Calculated properties

orthorhombic intermetallic TaW2Mo(011) slab in Immm, outermost layer W, subsurface Mo by r²SCAN → work function Φ 4.01 eV
YbPdIn2 in Cmcm, (010) surface, ending in Pd over 2 In by r²SCAN → work function Φ 4.16 eV
trigonal Cr2N (dichromium nitride) in P-31m, (0001) surface plane, outermost layer a half layer of N, subsurface Cr by r²SCAN → work function Φ 5.00 eV [experiment: Cr2N (P-31m): work function 3.45 eV (film, ion-plasma coating, glow-discharge cleaned, contact potential difference)]
orthorhombic intermetallic YSn2(001) slab in Cmcm, outermost layer a half layer of YSn2, subsurface YSn2 by r²SCAN → work function Φ 4.12 eV
orthorhombic intermetallic YPdGa(100) slab in Pnma, outermost layer a half layer of Y, subsurface Ga by r²SCAN → work function Φ 3.41 eV
hexagonal barium iridium oxide (Ba2IrO6) in P63mc, (10-11) surface plane, outermost layer Ba, subsurface 3 O by r²SCAN → work function Φ 4.56 eV
monoclinic Er2Fe2Si2C(001) slab in C2/m, outermost layer Si, subsurface Fe by r²SCAN → work function Φ 4.92 eV
A15 Mo3Ge in Pm-3n, (100) surface, ending in half a plane of Mo over Mo2Ge by r²SCAN → work function Φ 4.34 eV
orthorhombic Ca3Ru2O7 (bilayer calcium ruthenate) in Cmc21, (110) surface plane, outermost layer O (out of CaO), subsurface Ca (out of CaO) and O by r²SCAN → work function Φ 3.88 eV
tetragonal palladium germanide (Pd21Ge8) in I41/a, (100) surface plane, outermost layer a half layer of Pd, subsurface Pd and Pd by r²SCAN → work function Φ 4.66 eV
orthorhombic zirconium titanium nitride (ZrTi2N) in Cmmm, (100) surface plane, outermost layer ZrTi2N, subsurface ZrTi2N by r²SCAN → work function Φ 4.17 eV
tetragonal intermetallic NiPd2Zn3(100) slab in P4/mmm, outermost layer a half layer of Zn, subsurface NiPd2 by r²SCAN → work function Φ 4.27 eV
tetragonal intermetallic SrPd2Bi2(101) slab in P4/nmm, outermost layer PdBi, subsurface PdBi and Sr by r²SCAN+rVV10 → work function Φ 4.36 eV
Co2Pt in C2/m, (100) surface, ending in half a plane of Co over CoPt by r²SCAN → work function Φ 4.53 eV
Ir4PtAl5 in P4/mmm, (100) surface, ending in 2 Al (out of 5 Al) over Ir4Pt by r²SCAN → work function Φ 4.24 eV
MgZr3N in Pm-3m, (110) surface, ending in half a plane of Zr over MgZrN by r²SCAN → work function Φ 3.40 eV
orthorhombic titanium ruthenium silicide (TiRuSi) in Pnma, (101) surface plane, outermost layer Si, subsurface Ti by r²SCAN → work function Φ 4.01 eV
orthorhombic intermetallic Ca5MgIn6(100) slab in Immm, outermost layer Ca5MgIn6, subsurface Ca5MgIn6 by r²SCAN → work function Φ 3.48 eV
monoclinic intermetallic Co3Ni8(010) slab in C2/m, outermost layer Co3Ni8, subsurface Co3Ni8 by r²SCAN → work function Φ 4.79 eV
tetragonal intermetallic PdPt2(101) slab in I4/mmm, outermost layer Pt, subsurface Pt by r²SCAN → work function Φ 5.26 eV
orthorhombic intermetallic Li4Ba3Bi4(121) slab in Immm, outermost layer Li, subsurface Bi by r²SCAN+rVV10 → work function Φ 3.57 eV
ζ-Cu10Sn3(10-11) slab in P63/m, outermost layer a half layer of Cu, subsurface Sn by r²SCAN → work function Φ 4.53 eV
orthorhombic intermetallic Nd2Zn5Sn(010) slab in Cmcm, outermost layer a half layer of Sn, subsurface Zn by r²SCAN → work function Φ 4.42 eV
orthorhombic manganese gallium boride (Mn5Ga2B2) in Cmce, (110) surface plane, outermost layer Mn, subsurface B by r²SCAN → work function Φ 4.43 eV
hexagonal magnesium iron aluminum silicide (Mg3FeAl9Si5) in P-62m, (10-10) surface plane, outermost layer Mg, subsurface Al by r²SCAN → work function Φ 3.87 eV
hexagonal intermetallic SrPd5(10-11) slab in P6/mmm, outermost layer a half layer of Pd, subsurface SrPd2 by r²SCAN → work function Φ 3.93 eV
Sr3Pt4Al4 in I-43m, (211) surface, ending in SrPtAl over Pt by r²SCAN → work function Φ 3.10 eV
orthorhombic lanthanum rhodium silicide (LaRhSi2) in Cmcm, (010) surface plane, outermost layer a half layer of Si, subsurface Si by r²SCAN → work function Φ 5.25 eV
Heusler MgNi2In(100) slab in Fm-3m, outermost layer MgIn, subsurface 2 Ni by r²SCAN → work function Φ 3.51 eV
B2 ZrIr(110) slab, outermost layer ZrIr, subsurface ZrIr by r²SCAN → work function Φ 3.80 eV
cubic intermetallic MgTiCo4(100) slab in F-43m, outermost layer a half layer of Mg, subsurface 2 Co by r²SCAN → work function Φ 3.91 eV
Fe3Co4Ge2 in P-3m1, (0001) surface, ending in Co over Fe and Fe by r²SCAN → work function Φ 4.52 eV